DFT results

excess Pt atom in non-crystalline Ta4N, atom relaxed after insertion at the largest voids, unweighted mean over sites / DFT (r2SCAN) (remark: not checked against measurements; a learned potential made the glass) / solution energy referenced to bulk Pt: -1.77 eV
gas-phase SiH2Cl2 activation by Cu(acac) leading to the oxidative addition product CuH(SiHCl2)(acac), acac: acetylacetonate / ωB97M-V//ωB97X-D3(BJ) (remark: this method missed its lab check on activation energies; a lower saddle may exist) / activation enthalpy ΔH‡ at 298 K for the triplet pathway from isolated reactants: 224.6 kJ/mol
BaSnO3 (space group Pm-3m), (110) surface, cubic perovskite structure, 17.5 Å slab, with a stepped cut in a cell of 5.84 × 8.27 Å, for the Sn atom 1.26 Å below the outermost atom / DFT (r2SCAN) (remark: may depend on the slab's thickness) / net Bader charge: 2.38 e / shortest tin-oxygen distance: 1.942 Å
GaAlAs2 (P-4m2) with Zn on 3.12% of the Ga sites (3.4×10²⁰ cm⁻³), ordered alloy, periodic array of neutral dopants, at the undoped r2SCAN lattice, no spin-orbit coupling / DFT (r2SCAN) (remark: not checked against measurements) / ΔE_C on doping, lowest sublevel of the split edge: 0.030 eV / spectral weight carried by the lowest level arising from the conduction-band-edge splitting: 89 % / ΔE_C on doping, 2nd-lowest sublevel of the split edge: 0.127 eV / spectral weight carried by the second-lowest level arising from the conduction-band-edge splitting: 9 %
CuAu-type In0.5Ga0.5As, Pd hopping between interstitial positions, an ordered alloy, path: the lowest for long-range travel within one plane, charge 0 / DFT-PBEsol (remark: a rival form or path lies close; not checked against measurements) / volume of migration, defined as +∂E_m/∂p: 4.0 Å3 / strain derivative of the migration barrier for biaxial strain in the (001) plane (tensile positive): -3 meV/% / strain derivative of the migration barrier, dE_m/dε, for uniaxial tensile stress along [100] of the tetragonal cell: -1 meV/%
a shorted capacitor of wurtzite AlN (0001) between MoSi2(110) electrodes, 8 cation planes thick, tetragonal MoSi2 strained to fit the film, abrupt single-domain model, polarized from bottom to top, with one N vacancy in the outermost layer at the top interface, one per 75 Å², neutral cell / r²SCAN+rVV10 (remark: not checked against measurements; an electrode reconstructed) / uncorrected vacancy formation energy referenced to N2 at 0 K: 3.81 eV / Bader electron transfer ΔN (defect → bottom-electrode atoms): -0.02 / number of electrons accepted from the defect by the atoms of the top electrode itself, from Bader charge analysis: 0.06
amorphous In-Ga-Zn oxide (In:Ga:Zn = 3:1:1), O atom (bonded to 1 In, 1 Ga and 2 Zn; to 1 In, 1 Ga and 1 Zn without the defect; 2.25 Å from the defect) at an O vacancy holding one H (charge -1; as H on metal; the missing O was bonded to 2 In, 1 Ga and 1 Zn; nearest metals Zn at 2.0 Å, Ga at 2.1 Å, In at 2.3 Å, In at 2.5 Å and In at 3.2 Å) / LAK on r²SCAN geometries (remark: such values missed their lab check; a learned potential made the glass; it may ionize in a larger cell; metals trap two of the electrons, and in HSE06 such forms are almost never as stable as charge +1) / C_Q(¹⁷O): 2.90 MHz
GaSb (space group F-43m), under uniaxial tension along [211], all other stress components relaxed / DFT (r2SCAN) / elastic modulus E in the small-strain limit: 89 GPa
amorphous phase of GeSe2, reaction Se-Se + HCl → Se-Cl + H-Se of one molecule with one Se-Se bond, at one 2.34 Å bond picked for a low transition state and for a low product, with the attacked Se bonded to 1 Se and 1 Ge, and the leaving Se to 1 Se and 1 Ge at an angle of 101° to the bond / PBE0-D3(BJ) on r²SCAN+rVV10 geometries (remark: a learned potential made the glass) / calculated Γ-point band gap of the cell before the molecule is introduced: 2.58 eV / calculated Γ-point band gap of the supercell in the pre-reaction complex: 2.58 eV
Al0.75Sc0.25N in the flat-layer P6_3/mmc-type hexagonal structure (planarity imposed), with Zn on 2.08% and Zr on 2.08% of cation sites, stress-free, Al34Sc12ZrZnN48 SQS supercell, one configuration / HSE06 on r²SCAN+rVV10 geometries (remark: not checked against measurements) / ΔE vs. wurtzite (B4): 109.3 meV per formula unit
gas-phase proton-transfer reaction AlH(CH3)Cl + HCl → AlHCl2 + CH4 / r²SCAN-D4//ωB97X-D3(BJ) (remark: the same calculation in ωB97M-V missed its lab check on activation energies) / enthalpy of the singlet transition state relative to the separated reactants at 298 K: -12.7 kJ/mol
amorphous indium zinc oxide with an atomic In:Zn ratio of 1:3, O atom (bonded to 1 In and 3 Zn; 3.62 Å from the defect) at an O vacancy (charge +2; the missing O was bonded to 3 In and 1 Zn; nearest metals In at 2.0 Å, Zn at 2.3 Å, In at 2.4 Å, In at 2.7 Å and In at 3.5 Å) / HSE06 on r²SCAN geometries (remark: such values missed their lab check; a learned potential made the glass; includes a lasting rearrangement of the glass) / C_Q(¹⁷O): 4.45 MHz